At the DFT (r2SCAN) level, cubic Sr2AmVO6 (space group Fm-3m) shows a calculated full band gap of the gapped spin channel of 2.84 eV.
At the DFT (r2SCAN) level, monoclinic Na2PuTiSe4 (space group P2/m) shows a calculated full band gap of the gapped spin channel of 2.04 eV.
At the DFT (r2SCAN) level, trigonal SrLaIrO6 (space group P-31c) shows a calculated full band gap of the gapped spin channel of 0.84 eV.
At the r2SCAN+U+rVV10 level, Cs3RbMn2Br9 (space group P-3m1) shows a calculated full band gap of the gapped spin channel of 3.90 eV.
At the r2SCAN+U level, monoclinic MgV6O15 (space group Cm) shows a calculated full band gap of the gapped spin channel of 2.75 eV.